Simulation summary

Sc2MgGeSi (space group Cmmm) / PBE / magnetic moment per atom: 0.0 μB/atom